DFT results

Crystal & Case & Functional & Remark & Result \\
\hline
α-cristobalite SiO2(101) with 4.9 single silanols per nm² & C atom (in C5H7NiO2; bonded to O and 2 C; one of 2 alike) of the adsorbed product of the step O-H* + Ni(acac)2 → O-Ni(acac)* + Hacac, coverage 0.61 per nm² & r²SCAN ΔSCF on r²SCAN+rVV10 geometries & its lab check passed, but had no case like this; the product may have lower forms & core-level C 1s binding energy (from the vacuum level of the adsorbate-free surface, calibrated to one measured line) 292.69 eV \\
bare (010)-oriented β-Ga2O3 surface & C atom (in CH3; bonded to 3 H, and to Ga of the surface) of reacted AlMe2(OiPr) (split into C4H10AlO (on Ga and O) and CH3 (on Ga)), surface coverage 0.73 nm⁻² & HSE06 ΔSCF on r²SCAN+rVV10 geometries & its lab check passed, but had no case like this; the surface is metastable, as it has a lower form; other products may be lower & core-level C 1s binding energy (from the vacuum level of the adsorbate-free surface, calibrated to one measured line) 289.54 eV \\
bare 4H-SiC(11-20) & C atom (bonded to 2 H, C and S) of intact adsorbed EtSH, coverage 0.93 per nm² & r²SCAN ΔSCF on r²SCAN+rVV10 geometries & its lab check passed, but had no case like this; at best metastable, as a reacted form is lower; less sure, as electrons probably drifted into a level that the hole pulls down & core-level C 1s binding energy (from the vacuum level of the adsorbate-free surface, calibrated to one measured line) 291.21 eV; core-level C 1s binding-energy shift (relative to the substrate's own line) 3.41 eV; final-state (screening) part of the C 1s shift (relative to the substrate's own line) 1.13 eV \\
clean (-111)-oriented monoclinic HfO2 surface & C atom (in C4H12HfN2; bonded to 3 H and N; one of 4 alike) of the adsorbed product of the step Hf(NMe2)3* → Hf(NMe2)2* + NMe2* (earlier: Hf(NMe2)4 dissociates at its bond to NMe2), surface coverage 0.76 nm⁻² & HSE06 ΔSCF on r²SCAN+rVV10 geometries & its lab check passed, but had no case like this; the product may have lower forms & core-level C 1s binding energy (from the vacuum level of the adsorbate-free surface, calibrated to one measured line) 290.31 eV \\
bare Cu(111) slab & C atom (bonded to 3 H and Si; one of 2 alike) of intact adsorbed SiH2Me2, surface coverage 1.14 nm⁻² & PBEsol ΔSCF on r²SCAN+rVV10 geometries & its lab check passed, but had no case like this & core-level C 1s binding energy (from the Fermi level, calibrated to one measured line) 284.04 eV \\
hydroxyl-covered anatase TiO2(001) with a terminal OH density of 4.7 × 10¹⁴ cm⁻² & C atom (in C12H21O2Ti; bonded to 3 C and Ti; one of 5 alike) of the adsorbed product of the step O-H* + Ti(C5Me5)(OMe)3 → O-Ti(C5Me5)(OMe)2* + MeOH, surface coverage 0.78 nm⁻² & HSE06 ΔSCF on r²SCAN+rVV10 geometries & its lab check passed, but had no case like this; the real surface's full reconstruction is left out; the product may have lower forms & core-level C 1s binding energy (from the vacuum level of the adsorbate-free surface, calibrated to one measured line) 289.94 eV \\
bare Pt(111) slab & C atom (in C2H5; bonded to 3 H and C; one of 2 alike) of reacted AlEt3 (split into C2H5Al (on Pt) and 2 × C2H5 (on Pt)), surface coverage 0.94 nm⁻² & RPBE ΔSCF on r²SCAN+rVV10 geometries & its lab check passed, but had no case like this; other products may be lower & core-level C 1s binding energy (from the Fermi level, calibrated to one measured line) 283.70 eV \\
a-Al2O3 functionalized with OH at 7.2 groups/nm² & C atom (in a molecule with no bond to the surface; bonded to 3 C and Ru; one of 3 alike) of intact adsorbed (2,4-dimethylpentadienyl)(ethylcyclopentadienyl)ruthenium, surface coverage 0.90 nm⁻² & HSE06 ΔSCF on r²SCAN+rVV10 geometries & its lab check passed, but had no case like this; one small patch, and a learned potential made the glass; the surface is metastable, as it has a lower form & core-level C 1s binding energy (from the vacuum level of the adsorbate-free surface, calibrated to one measured line) 290.00 eV \\
bare Mo(110) slab & C atom (bonded to 3 H and C; one of 6 alike) of intact adsorbed 2,2,6,6-tetramethyl-3,5-heptanedione (enol), surface coverage 0.65 nm⁻² & r²SCAN ΔSCF on r²SCAN+rVV10 geometries & its lab check passed, but had no case like this & core-level C 1s binding energy (from the Fermi level, calibrated to one measured line) 284.90 eV \\
amorphous Si2N2O surface bearing 1.7 NH2, 3.4 OH and 3.4 NH nm⁻² & C atom (bonded to 3 H and O; one of 4 alike) of intact adsorbed Hf(OMe)4, surface coverage 0.85 nm⁻² & PBEsol ΔSCF on r²SCAN+rVV10 geometries & its lab check passed, but had no case like this; one small patch, and a learned potential made the glass; the surface is metastable, as it has a lower form & core-level C 1s binding energy (from the vacuum level of the adsorbate-free surface, calibrated to one measured line) 291.12 eV \\
Ru(0001), with a quarter layer of O in hcp hollows (2×2) & C atom (in CH3Zn; bonded to 3 H and Zn) of reacted ZnMe2 (split into CH3Zn (on Ru) and CH3 (on Ru)), coverage 0.99 per nm² & r²SCAN ΔSCF on r²SCAN+rVV10 geometries & its lab check passed, but had no case like this; other products may be lower & core-level C 1s binding energy (from the Fermi level, calibrated to one measured line) 282.85 eV \\
hydroxylated hexagonal (wurtzite) ZnO(10-10) with terminal OH at 3.0, bridging OH at 3.0 and H2O at 3.0 per nm² & C atom (in C9H24HfN3; bonded to 3 H and N; 1.7 Å above the adsorbate-free surface's top heavy atom; one of 2 alike) of the adsorbed product of the step O-H* + Hf(NEtMe)4 → O-Hf(NEtMe)3* + HNEtMe, surface coverage 0.75 nm⁻² & PBEsol ΔSCF on r²SCAN+rVV10 geometries & its lab check passed, but had no case like this; the product may have lower forms & core-level C 1s binding energy (from the vacuum level of the adsorbate-free surface, calibrated to one measured line) 289.48 eV \\